DFT results

compound & space group & system & functional & double refraction for 532 nm light & shortest phase-matched second-harmonic wavelength [nm] \\
\hline
RbHSO4 & P1 & wavelength: 532 & crystal optics for second-harmonic generation (r2SCAN's bands, shifted to HSE06's gap) & 0.052 & 220 \\